Calculated properties

At the r²SCAN level, vacancy-mediated migration of cobalt in TaB2 (No. 191) (on Ta's site, paired with a vacancy of Ta) shows a net Bader charge of the Co atom in the transition state of 0.06 e, a Co magnetic moment at the saddle point of 0.0 μB, a saddle-point relaxation volume of 0.0 Å^3, a shortest Co-B interatomic distance at the saddle point of 2.02 Å and a shortest Co-Ta interatomic distance at the saddle point of 2.55 Å.
According to r²SCAN on r²SCAN+rVV10 geometries, a surface Co atom (bonded to 7 Si, and to Zn of the adsorbate; 0.6 Å below the adsorbate-free surface's top heavy atom; one of 2 alike) beside reacted ZnEt2 (split into C2H5Zn (on Co and Si) and C2H5 (on Si)) on bare CoSi2(111), ending in a Si-Co-Si trilayer (coverage 0.91 per nm²) (remark: other products may be lower) has an atoms-in-molecules (AIM) charge on Co in the ground state of -1.08 e and an atoms-in-molecules (AIM) charge on Co with the core vacancy present and its charge counted of -0.78 e.
According to r²SCAN on r²SCAN+rVV10 geometries, a surface Co atom (bonded to 9 Co, and to C of the adsorbate; 0.2 Å above the adsorbate-free surface's top heavy atom; one of 2 alike) beside reacted W(CO)6 (split into C5O5W (on Co) and CO (on Co)) on bare (0001)-oriented cobalt surface (coverage 1.19 per nm²) (remark: other products may be lower) has an atoms-in-molecules (AIM) charge on Co in the ground state of 0.12 e, an atoms-in-molecules (AIM) charge on Co with the core vacancy present and its charge counted of 0.01 e, a ground-state local spin moment of Co of 1.61 μB, a local spin magnetic moment on Co in the core-hole state of 0.32 μB and a range of initial-state Co 2p3/2 core-level shifts among like atoms (max − min) of 0.19 eV.
According to r²SCAN, interstitial cobalt (Co_i) in TiAlN2 (No. 141) (an ordered alloy) has a q_Bader(Co) of -0.46 e, a μ(Co) of 0.0 μB, a relaxation volume of 17.5 Å^3, a d_min(Co-N) of 1.83 Å, a d_min(Co-Al) of 2.07 Å and a d_min(Co-Ti) of 2.25 Å.
At the r²SCAN level, Co on Ir's site at the coherent twin boundary on (111) in Ir (Fm-3m) shows a cobalt Bader net charge at the nearest site to the fault plane of 0.60 e, a nearest-neighbor distance of Co on the site nearest the fault plane of 2.701 Å, a Bader charge on Co in the bulk-like region far from the fault of 0.62 e, a d_NN(Co) far from the fault of 2.7 Å and a relaxation volume at a bulk-like site far from the fault plane of -2.4 Å^3.
At the r²SCAN level, interstitial cobalt (Co_i) diffusion in W (No. 223) shows a net Bader charge of the Co atom in the transition state of -0.80 e, a Co magnetic moment at the saddle point of 0.0 μB, a saddle-point relaxation volume of 14.7 Å^3 and a shortest Co-W interatomic distance at the saddle point of 2.06 Å.
At the r²SCAN level, substitutional cobalt on the carbon site (Co_C) in Ti2AlC (No. 194) shows a q_Bader(Co) of -1.66 e, a μ(Co) of 0.39 μB, a relaxation volume of 12.2 Å^3 and a d_min(Co-Ti) of 2.24 Å.
According to r²SCAN, interstitial cobalt (Co_i) diffusion in Ta2C (No. 164) has a QTAIM charge of Co in the ground-state configuration of -1.62 e, a Co magnetic moment in the lowest-energy configuration of 0.96 μB, a defect relaxation volume in the ground state of 14.1 Å^3, a minimum Co-Ta distance in the ground state of 2.24 Å and a minimum Co-C distance in the ground state of 2.50 Å.
At the r²SCAN level, interstitially incorporated Co in amorphous CaMgSi2O6 (charge -1, mean over cells' lowest sites) (remark: a learned potential made the glass) shows a QTAIM charge of Co of 0.39 e and a net spin moment of 2 μB.
At the r²SCAN level, Co on Ti's site in TiAl3 (I4/mmm) shows a q_Bader(Co) of -0.98 e, a μ(Co) of 1.27 μB, a relaxation volume of -7.2 Å^3 and a d_min(Co-Al) of 2.63 Å.
According to r²SCAN+rVV10, Co adatom on free-standing O-doped 1H-WS2 monolayer (one upper-face S replaced by O) (where it lands from above) has a QTAIM charge of Co of 0.59 e, a Hirshfeld moment on Co of 1.31 μB, a net spin moment of 1 μB, a shortest Co–O interatomic distance of 2.05 Å, a shortest Co–S interatomic distance of 2.10 Å and a shortest Co–W interatomic distance of 2.48 Å.
According to r²SCAN, vacancy-mediated migration of cobalt in NiAl (No. 221) (on Ni's site, paired with a vacancy of Ni) has a QTAIM charge of Co in the ground-state configuration of -1.92 e, a Co magnetic moment in the lowest-energy configuration of 1.16 μB, a defect relaxation volume in the ground state of -2.8 Å^3, a minimum Co-Al distance in the ground state of 2.48 Å and a minimum Co-Ni distance in the ground state of 2.85 Å.
According to r²SCAN, interstitially incorporated Co in amorphous TiO2 (charge +2, mean over cells) (remark: a learned potential made the glass) has a Bader charge on the cobalt (Co) atom before migration of 1.42 e, a total spin moment at the initial state (IS) of the hop of 3 μB, a nearest-neighbour distance of Co in the initial state of migration of 1.98 Å and a deformation energy of the glass, initial site of the hop of 1.54 eV.
At the r²SCAN+rVV10 level, one Co atom on free-standing monolayer 1H-MoTe2 with O in place of one Te of the upper face (where it lands from below) shows a QTAIM charge of Co of 0.27 e, a Hirshfeld moment on Co of 1.69 μB, a net spin moment of 1 μB, a shortest Co–Te interatomic distance of 2.42 Å and a shortest Co–Mo interatomic distance of 2.73 Å.
According to r²SCAN+rVV10, one Co atom on free-standing monolayer GaS with one S vacancy in the upper face (where it lands from above) has a QTAIM charge of Co of -0.08 e, a Hirshfeld moment on Co of 1.40 μB, a net spin moment of 1 μB and a shortest Co–Ga interatomic distance of 2.34 Å.
According to r²SCAN on r²SCAN+rVV10 geometries, a Co atom (bonded to 7 C, and to 2 Ru of the surface) of intact adsorbed CoCp(CO)2 on bare (0001)-oriented ruthenium surface (coverage 0.99 per nm²) (remark: at best metastable, as a reacted form is lower) has an atoms-in-molecules (AIM) charge on Co in the ground state of 0.57 e, an atoms-in-molecules (AIM) charge on Co with the core vacancy present and its charge counted of 0.43 e and a Bader electron gain ΔN of the adsorbate in response to core ionization (overestimates the transferred charge) of 1.02.